Within MACE-MPA-0 (machine-learned potential), HfTiGe (P-62m) is found to have a formation enthalpy of -0.7 eV per atom.

Within HSE, a neutral Cr-on-In antisite (6-fold site) in CrIn2Se4 (Imma) (28-atom cell, from the pure elements) (remark: doubtful: it includes the strain energy of another functional's geometry) is found to have a ΔE$_{f}$ of -0.6 eV.

Within GGA-PBEsol, the (101) surface of TiNb2Ru3 (P4/mmm) (11.6 Å film) is found to have a γ$_{surf}$ of 2.7 J/m².

Within rMS-RPBEl, a neutral P vacancy in InAl3N3P (Pm) (32-atom cell, from the pure elements) (remark: doubtful: it includes the strain energy of another functional's geometry) is found to have a ΔE$_{f}$ of 2.5 eV.